First-principles data

| Compound | Space group | Functional | Remark | Energy of mixing from BaTiO3 and SrTiO3 in the P4mm structure [meV/atom] |
|---|---|---|---|---|
| BaSrTi2O6 | I4mm | SevenNet-0 (machine-learned potential) | doubtful: the cell and its end members may not have kept one structure | 9.230 |